According to hybrid DFT (HSE06), Na3FeRh2O6 (space group C2/m) has a magnitude of the largest Fe magnetic moment within atomic spheres of 4.06 μ_B and a magnitude of the largest O magnetic moment within atomic spheres of 0.11 μ_B.
According to DFT (r2SCAN), HoFe5P3 (space group Pnma) has a DOS at E_F of 0.46 per eV per atom.
According to r²SCAN+rVV10, C18H15NO2 (space group P-1, triclinic) has a nearest-neighbour bond length d(C–H) of 1.08 Å, a nearest-neighbour bond length d(C–O) of 1.22 Å, a C–C nearest-neighbor distance of 1.36 Å and a nearest-neighbour bond length d(C–N) of 1.39 Å.
According to DFT (r2SCAN), La2MgPd4P3 (space group P-4m2, tetragonal) has a P 3p PDOS per atom integrated over occupied states of 3.8 and a band center ε_3p − E_F of occupied P states of -3.77 eV.
According to DFT (r2SCAN), Rh6IrCu (space group P4/mmm, tetragonal) has a mean Rh Bader volume of 13.8 Å³, a mean Ir Bader volume of 14.9 Å³ and a mean Cu Bader volume of 10.6 Å³.
According to r²SCAN+U, SrCu(TeO3)2 (space group C2/c, monoclinic) has an absolute value of eQV_zz/h at the copper nucleus of 40.8 MHz, a position of the highest-frequency peak in the copper NQR spectrum of 20.4 MHz, a principal EFG component V_zz at the Te site of -44.3 ×10²¹ V/m² and a quadrupole asymmetry parameter for tellurium of 0.24.
At the DFT (r2SCAN) level, RbLaCu2F8 (space group I422, tetragonal) shows a m_e* in the ab plane of 34 m_e.
According to r²SCAN+U shifted to the HSE06 gap, Mn5Sn(PO4)6 (space group P1) has a computed absorption threshold measured from the band-gap energy of 0.47 eV, a photon energy hν at the 10 per micron onset of direct absorption of 2.70 eV, an α at 589 nm (direct transitions only) of 0.00 per μm and an ideal solar cell efficiency for a 0.5 μm thick absorber with direct absorption only of 11.3 %.
At the r²SCAN+rVV10 level, Ca3Te2Se (space group Immm, orthorhombic) shows a shear elastic modulus of 30.0 GPa, a tensile modulus of 73.7 GPa, a Poisson's coefficient ν of 0.23, a ρ_calc of 4.21 g cm⁻³, a bulk modulus of 44.9 GPa and a universal anisotropy of 0.48.
At the DFT (r2SCAN) level, Ba3AlN3 (space group P63/m, hexagonal) shows a nearest-neighbour bond length d(Al–N) of 1.84 Å and a nearest-neighbour bond length d(Ba–N) of 2.67 Å.
According to r²SCAN+rVV10, Sr3InO (space group C2/m, monoclinic) has a principal EFG component V_zz at the In site of -7.07 ×10²¹ V/m², a quadrupole asymmetry parameter for indium of 0.64, an absolute value of eQV_zz/h at the indium nucleus of 132 MHz, a position of the highest-frequency peak in the indium NQR spectrum of 21.3 MHz, a principal EFG component V_zz at the O site of -1.79 ×10²¹ V/m² and a quadrupole asymmetry parameter for oxygen of 0.64.
According to DFT (r2SCAN), Mg4RhAu (space group C2/m, monoclinic) has an elastic modulus c46 of 1.0 GPa.
According to DFT (r2SCAN), ZnAl3 (space group Pm-3m, cubic) has a ⟨q_Bader⟩(Zn) of -0.62 e and a ⟨q_Bader⟩(Al) of 0.21 e.
According to DFT (r2SCAN), Mg2NiZn3 (space group R-3m, rhombohedral) has a volume-normalised absorption cross-section of a small spherical particle in water over 400–700 nm of 12 μm²/μm³ and a volume-normalised absorption cross-section of a small spherical particle in water over 700–1350 nm of 4.2 μm²/μm³.
According to DFT (r2SCAN), CaRh2Al2 (space group P4/nmm, tetragonal) has a real part ε_1 of the complex permittivity for 633 nm light of -8.5 and an imaginary part of the relative permittivity at 633 nm of 19.
At the DFT (r2SCAN) level, HfNi2Al5 (space group I4/mmm) shows a Hf-5d N(E_F) per eV per Hf atom of 0.54, a Ni-3d N(E_F) per eV per Ni atom of 0.37 and an Al-3p N(E_F) per eV per Al atom of 0.14.
At the DFT (r2SCAN) level, Mg5PdAg4 (space group P4/mmm, tetragonal) shows a wavelength of the dip in R(λ) of 600 nm and a dip reflectance of 70 %.
At the DFT (r2SCAN) level, GdCu4Al8 (space group I4/mmm, tetragonal) shows a shear elastic modulus of 73.8 GPa, a tensile modulus of 182 GPa, a Poisson's coefficient ν of 0.23, a ρ_calc of 5.34 g cm⁻³, a bulk modulus of 113 GPa and a universal anisotropy of 0.03.
According to DFT (r2SCAN), Y3Ag4Al4 (space group Immm) has a perceptual lightness L* of 75, a CIELAB red-green coordinate a* of 3, a CIE b* of 13 and a chroma (C*_ab) of 13.
At the DFT (r2SCAN) level, La2PtIn8 (space group P4/mmm, tetragonal) shows a mean atomic volume of 25.5 A^3/atom.
According to DFT (r2SCAN), ScPd15Cu4 (space group P4/mmm, tetragonal) has a Sc-3d N(E_F) per eV per Sc atom of 0.24, a Pd-4d N(E_F) per eV per Pd atom of 1.08 and a Cu-3d N(E_F) per eV per Cu atom of 0.15.
At the DFT (r2SCAN) level, Zn2Ga3 (space group P-3m1, trigonal) shows a mean Zn Bader volume of 15.9 Å³ and a mean Ga Bader volume of 19.0 Å³.
According to DFT (r2SCAN), La2Pt8As (space group Amm2, orthorhombic) has a reflectivity at 450 nm of 53 %, a reflectivity at 550 nm of 57 %, a reflectivity at 633 nm of 60 % and a reflectivity at 650 nm of 60 %.
At the r²SCAN+rVV10 level, Rb2K3NaCl6 (space group C2/m) shows a splitting of the top two valence bands of 0.00 eV.
At the r²SCAN+U level, Li3Cu4CoO8 (space group C2/m, monoclinic) shows a total magnetic moment per atom of 0.11 μB per atom.
According to DFT (r2SCAN), La4NiIr2 (space group C2/m, monoclinic) has an ε_2^inter(0.5 eV) of 47, an ε_2^inter(0.75 eV) of 34, an ε_2^inter(1 eV) of 31, an ε_2^inter(1.25 eV) of 25, an ε_2^inter(1.5 eV) of 19 and an ε_2^inter(2 eV) of 15.
According to r²SCAN+rVV10, Cs3TmY2Te6 (space group C2/m, monoclinic) has a conduction-band density-of-states effective mass of 1.2 m_e, an effective density of states in the conduction band at 300 K of 3.3e+19 per cm³, an energy separation to the next conduction band of 0.28 eV, an effective mass (holes) of 0.54 m_e, a DOS effective mass m*_DOS (holes) of 1.1 m_e and a valence-band effective DOS at 300 K of 2.9e+19 per cm³.
At the r²SCAN+rVV10 level, C12H14Cl2N2Sn (space group P21/c, monoclinic) shows a splitting of the top two valence bands of 0.00 eV.
According to hybrid DFT (HSE06), RbVCl2F (space group P4/mmm, tetragonal) has a computed minimum vertical gap between the valence and conduction bands of 3.84 eV.
At the DFT (r2SCAN) level, V2Ni9As (space group P4/mmm, tetragonal) shows a ⟨q_Bader⟩(V) of 1.16 e, a ⟨q_Bader⟩(Ni) of -0.22 e and a ⟨q_Bader⟩(As) of -0.29 e.
According to r²SCAN+rVV10, CsRbSnTeS2 (space group C2/m, monoclinic) has a slope of E_g versus pressure of 27.9 meV/GPa, a computed volumetric deformation potential of the energy gap of -0.42 eV, a computed direct-gap volume deformation potential a_V of 0.52 eV and a bulk modulus of 15.1 GPa.
According to r²SCAN+rVV10, Y6Sb5Te (space group C2/m, monoclinic) has a real part ε_1 of the complex permittivity for 633 nm light of 11 and an imaginary part of the relative permittivity at 633 nm of 11.